We ran r2SCAN+rVV10 on Mn2PdTe4 (Fd-3m) and found that its net moment is 0.93 μB per atom.
When hexagonal Ti-Cu-Al compound Ti₂Cu₃Al (P6₃/mmc, #194) is calculated with DFT-r2SCAN, the site moments (Ti) is 1.09 μB and the site moments (Cu) is 0.07 μB.
When monoclinic La-Rh-Sn compound La₆Rh₃Sn (P2₁/m, #11) is calculated with DFT-r2SCAN, the electrons per atom (filled shells, Sn 5s) is 1.4, the band centre from the Fermi level (filled shells, Sn 5s) is -6.92 eV, the electrons per atom (filled shells, Sn 5p) is 2.9 and the band centre from the Fermi level (filled shells, Sn 5p) is -1.47 eV.
We ran DFT-r2SCAN on tetragonal Fe-Rh-Pt compound Fe₆RhPt (P4/mmm, #123) and found that its net moment is 2.39 μB per atom.
When orthorhombic sodium strontium zinc antimonide (Na₂SrZnSb₂) (Pmc2₁, #26) is calculated with DFT-HSE06, the theoretical least direct gap is 0.63 eV, the theoretical band gap with spin-orbit coupling is 0.43 eV and the theoretical least direct gap with spin-orbit coupling is 0.43 eV.
We ran r2SCAN+rVV10 on La2Pd2Se (R-3m) and found that its mean Bader charge (La) is 1.65 e, its mean Bader charge (Pd) is -0.97 e and its mean Bader charge (Se) is -1.36 e.
We ran DFT-r2SCAN on rhombohedral SnCs₂Te₃O₁₂ (R3̄m, #166) and found that its nearest neighbours (Te–O) is 1.88 Å, its nearest neighbours (Sn–O) is 2.05 Å and its nearest neighbours (Cs–O) is 3.10 Å.
When tetragonal ordered Cs₀.₈Rb₀.₂F (I4/m, #87) is calculated with r2SCAN shifted to the HSE06 gap, the refractive index at long wavelengths is 1.51, the electronic permittivity is 2.27, the refractive index at 589 nm is 1.52, the birefringence at long wavelengths is 0.000, the birefringence at 589 nm is 0.000 and the Abbe number is 78.